At the r2SCAN+rVV10 level, R-3m GeSb2Te4(0001) on Fdd2 Sr3P4(010) shows an interfacial work of separation of 0.47 J/m^2, a d<sub>min</sub> (film–substrate) of 2.85 Å and an interface dipole of 1.11 eV. At the r2SCAN level, Zr2Si on Si(110), with segregated S shows an interfacial energy of 0.30 J/m^2. At the r2SCAN+rVV10 level, tetragonal AlGaAs<sub>2</sub>(100) [zincblende (110)] covered by cubic Si(110), fit 2 shows an interfacial work of separation of 2.41 J/m^2, a closest approach of atoms across the junction of 2.40 Å and an interface dipole of 0.45 eV. According to r2SCAN+rVV10, Fm-3m LaMg3(100) on I41/a SrWO4(001) (remark: this method failed a lab check: work of separation) has an interfacial work of separation of 1.03 J/m^2. According to r2SCAN+rVV10, NiAl(110) on rock salt-type VN(110) has an interfacial work of separation of 3.13 J/m^2, a W<sub>ad</sub> (capped at 2γ_metal) of 3.13 J/m^2, a Young contact angle θ<sub>Y</sub> of 56 ° and an interface spacing of 1.94 Å. According to r2SCAN+rVV10, cubic Lu<sub>2</sub>Ti<sub>2</sub>O<sub>7</sub>(100) covered by cubic TaC(100) (remark: this method failed a lab check: work of separation) has an interfacial work of separation of 1.20 J/m^2. At the HSE06 level, PtSi(001)/Si(001), O interstitial at the interface (0.84×10¹⁴ per cm²) (remark: another sort of site lies lower; an idealized interface; the same calculation in r2SCAN failed its lab check) shows an interface segregation energy E<sub>seg</sub> with respect to bulk Si of -1.11 eV, a ΔE<sub>seg</sub> (PtSi bulk → interface) of -2.87 eV, an E(impurity in PtSi) − E(impurity in Si) of 1.76 eV and an electron Schottky barrier height shift, doped minus undoped of 0.05 eV. At the r2SCAN with HSE06 band edges level, a film of crystalline MoWN<sub>2</sub> on Al<sub>2</sub>O<sub>3</sub> (remark: a learned potential made the glass; doubtful) shows a hole Schottky barrier of 3.796 eV. At the r2SCAN level, a film of crystalline Rh<sub>3</sub>Pt on HfO<sub>2</sub>, with 7 interfacial O atoms per nm² (remark: a learned potential made the glass) shows a work function of the metal surface exposed by separating the interface of 6.338 eV and a work of separation with slabs frozen at the interface geometry of 1.628 J/m^2. At the r2SCAN+rVV10 with HSE06 band edges level, P-4m2 AlInP2(100) [zincblende (110)] on Cmc21 HfGeTe4(010) shows a valence-band edge of AlInP<sub>2</sub> above that of HfGeTe<sub>4</sub> of -0.51 eV and a conduction-band edge of AlInP<sub>2</sub> above that of HfGeTe<sub>4</sub> of 1.03 eV. According to r2SCAN+rVV10, Pd(111) on Al<sub>2</sub>O<sub>3</sub>(100) (β-gallia type) has an interface spacing of 2.49 Å. At the r2SCAN with HSE06 band edges level, a CaPb<sub>3</sub>/diamond(001) Schottky junction (remark: this method failed its lab check) shows an electron Schottky barrier of 4.53 eV and a hole Schottky barrier of 0.76 eV. According to r2SCAN+rVV10 with HSE06 band edges, Fd-3m LiZn(100) on I-42m Ag2BaGeS4(001) (remark: this method failed a lab check: a barrier's change between two metals on one substrate) has an electron Schottky barrier of 0.27 eV and a hole Schottky barrier of 1.35 eV. At the dielectric-dependent PBE0 level, Sr<sub>0.9</sub>Hf<sub>0.1</sub>O<sub>1.1</sub> in contact with Ge (remark: a learned potential made the glass; this method failed its lab check) shows a calculated electronic band gap of the insulating layer of 4.348 eV. At the r2SCAN+rVV10 level, P-3m1 PtSe2(0001) on I4/mmm Mn3Ga(001) shows an interfacial work of separation of 1.57 J/m^2, a d<sub>min</sub> (film–substrate) of 2.42 Å and a ΔΦ (PtSe<sub>2</sub> relative to Mn<sub>3</sub>Ga) of 0.67 eV. At the r2SCAN+rVV10 level, Cu(111) on B-ended Mo2B(001) (CuAl2 structure) shows an interfacial work of separation of 3.58 J/m^2, a W<sub>ad</sub> (capped at 2γ_metal) of 3.58 J/m^2, a Young contact angle θ<sub>Y</sub> of 22 ° and an interface spacing of 1.57 Å. According to HSE06 with r2SCAN's spin-orbit shift, 1L-SnS<sub>2</sub>/1L-SbI<sub>3</sub> has a calculated energy gap of SbI<sub>3</sub> of 2.416 eV and a calculated energy gap of SnS<sub>2</sub> of 2.457 eV. At the r2SCAN+rVV10 with HSE06 band edges level, Pm-3m TbMg(111) on C2/c Ta2O5(100) (remark: this method failed a lab check: a barrier's change between two metals on one substrate; 4f levels left out) shows an electron Schottky barrier of 0.33 eV and a hole Schottky barrier of 4.36 eV. According to r2SCAN with HSE06 band edges, a Pt<sub>2</sub>Sn<sub>3</sub>/Ge(111) Schottky junction (remark: this method failed its lab check) has an electron Schottky barrier of 0.68 eV and a hole Schottky barrier of -0.03 eV. At the r2SCAN+rVV10 level, tetragonal ZrO<sub>2</sub>(001) covered by tetragonal VNi<sub>3</sub>(001) shows a d<sub>min</sub> (film–substrate) of 1.83 Å and an interface dipole of -0.18 eV. According to r2SCAN, a film of crystalline Os<sub>3</sub>Zn on ZrO<sub>2</sub>, with 4.5 interfacial O atoms per nm² (remark: a learned potential made the glass; this method failed its lab check) has a gate electrode EWF of 5.056 eV. At the HSE06+SOC level, the GaP/Al<sub>0.875</sub>Ga<sub>0.125</sub>As<sub>0.8125</sub>P<sub>0.1875</sub> interface, strained to GaP (001) shows a conduction-band edge of Al<sub>0.875</sub>Ga<sub>0.125</sub>As<sub>0.8125</sub>P<sub>0.1875</sub> above that of GaP of -0.478 eV, a valence-band edge of GaP above that of Al<sub>0.875</sub>Ga<sub>0.125</sub>As<sub>0.8125</sub>P<sub>0.1875</sub> of -0.073 eV, a calculated energy gap of GaP of 2.218 eV and a calculated energy gap of Al<sub>0.875</sub>Ga<sub>0.125</sub>As<sub>0.8125</sub>P<sub>0.1875</sub> of 1.667 eV. At the HSE06 level, interfacial germanium impurity on silicon lattice sites, CoSi<sub>2</sub>(110) on Si(110) (1.59×10¹⁴ per cm²) (remark: the contact is strongly strained; an idealized interface; the same calculation in r2SCAN failed its lab check) shows an interface segregation energy E<sub>seg</sub> with respect to bulk Si of -0.01 eV, a ΔE<sub>seg</sub> (CoSi<sub>2</sub> bulk → interface) of -0.61 eV and an E(impurity in CoSi<sub>2</sub>) − E(impurity in Si) of 0.60 eV. At the r2SCAN+rVV10 level, Pnnm CuSe2(010) on I4/mcm Ba3SiO5(112) shows a d<sub>min</sub> (film–substrate) of 2.90 Å and an interface dipole of 2.52 eV. At the r2SCAN level, a Ni<sub>2</sub>Si/Si(111) Schottky junction, with Ga segregation shows an interfacial energy of 0.45 J/m^2. According to r2SCAN+rVV10 with HSE06 band edges, wurtzite-stannite Cu<sub>2</sub>MgSiSe<sub>4</sub>(110) contacted by hexagonal Nb<sub>2</sub>GaC(0001) (remark: this method failed a lab check: a barrier's change between two metals on one substrate) has an electron Schottky barrier of 0.70 eV and a hole Schottky barrier of 1.41 eV. According to r2SCAN with dielectric-dependent hybrid r2SCAN band edges, Lu<sub>2</sub>O<sub>3</sub> in contact with Si(001) (remark: a learned potential made the glass; this method failed its lab check) has a valence-band edge of Si above that of Lu<sub>2</sub>O<sub>3</sub> of 2.89 eV and a CBM of Lu<sub>2</sub>O<sub>3</sub> above the VBM of Si of 2.88 eV. In the lab, the interface of Si with Lu2O3 shows a valence band offset of 3 eV (Si's edge is the higher, film, XPS). At the HSE06+SOC level, In0.8125Ga0.1875P/In0.25Ga0.75As on InP(001) shows a conduction-band edge of In<sub>0.25</sub>Ga<sub>0.75</sub>As above that of In<sub>0.8125</sub>Ga<sub>0.1875</sub>P of -0.302 eV, a valence-band edge of In<sub>0.8125</sub>Ga<sub>0.1875</sub>P above that of In<sub>0.25</sub>Ga<sub>0.75</sub>As of -0.458 eV, a calculated energy gap of In<sub>0.8125</sub>Ga<sub>0.1875</sub>P of 1.368 eV and a calculated energy gap of In<sub>0.25</sub>Ga<sub>0.75</sub>As of 0.609 eV. At the r2SCAN+rVV10 level, P-3m1 ZrSe2(0001) on F-43m BP(111)B shows an interfacial work of separation of 0.44 J/m^2, a d<sub>min</sub> (film–substrate) of 2.10 Å and an interface dipole of 0.08 eV. At the HSE06+SOC level, MgS0.375Se0.625/Hg0.25Cd0.75S on InP(001) shows a conduction-band edge of Hg<sub>0.25</sub>Cd<sub>0.75</sub>S above that of MgS<sub>0.375</sub>Se<sub>0.625</sub> of -1.603 eV, a valence-band edge of MgS<sub>0.375</sub>Se<sub>0.625</sub> above that of Hg<sub>0.25</sub>Cd<sub>0.75</sub>S of -0.481 eV, a calculated energy gap of MgS<sub>0.375</sub>Se<sub>0.625</sub> of 3.686 eV and a calculated energy gap of Hg<sub>0.25</sub>Cd<sub>0.75</sub>S of 1.602 eV. According to r2SCAN+rVV10 with HSE06 band edges, the tetragonal GeO<sub>2</sub>(100)/tetragonal MgF<sub>2</sub>(101) interface has a valence-band edge of GeO<sub>2</sub> above that of MgF<sub>2</sub> of 2.30 eV and a conduction-band edge of GeO<sub>2</sub> above that of MgF<sub>2</sub> of -3.59 eV. According to dielectric-dependent PBE0, La<sub>0.8</sub>Al<sub>0.2</sub>O<sub>1.5</sub> in contact with 4H-SiC (remark: a learned potential made the glass) has a calculated electronic band gap of the insulating layer of 5.488 eV.